Q: What does r²SCAN give for Ge1 O8 Si1 Sn2 in No. 119?
A: The shear modulus (Hill average) is 88.91 GPa, the Young's modulus (Hill average) is 234.3 GPa, the elastic constant C11 is 379.6 GPa, the elastic constant C12 is 81.41 GPa, the elastic constant C13 is 146.1 GPa and the elastic constant C33 is 444.5 GPa.

Task: estimate the r²SCAN result for As1 Ni4 P3 Yb2 in No. 38.
Answer: shear modulus (Hill average) 70.07 GPa, Young's modulus (Hill average) 178.4 GPa, energy of mixing from YbNi2P2 and YbNi2As2 in the I4/mmm structure 4.892 meV/atom, Poisson's ratio (Hill average) 0.273, longitudinal speed of sound in a polycrystal 5.074 km/s and transverse speed of sound in a polycrystal 2.835 km/s

Task: estimate the MACE-MPA-0+D3(BJ) (machine-learned potential) result for Sc1 Se3 Si1 in No. 148.
Answer: shear modulus (Hill average) 23.90 GPa, Young's modulus (Hill average) 58.33 GPa, elastic constant C11 104.8 GPa, elastic constant C12 26.39 GPa, elastic constant C13 13.13 GPa and elastic constant C33 38.57 GPa

Q: What does SevenNet-l3i5 (machine-learned potential) give for Al5 Ni4 Ru1 in No. 12?
A: The shear modulus (Hill average) is 47.93 GPa, the Young's modulus (Hill average) is 131.6 GPa, the Poisson's ratio (Hill average) is 0.373, the longitudinal speed of sound in a polycrystal is 6.139 km/s, the transverse speed of sound in a polycrystal is 2.760 km/s and the elastic Debye temperature is 400.2 K.